We ran GGA-PBEsol on NaAsS₂ (space group C2/c, #15) (remark: doubtful) and found that its static permittivity is 34.3.